Q: What does DFT-PBEsol give for TaNbO5 (space group P2/m)?
A: The cell volume per atom is 13.7 Å³ per atom.

Q: What does MACE-MPA-0 (machine-learned potential) give for selenospinel CuRh2Se4?
A: The cell volume per atom is 20.2 Å³ per atom.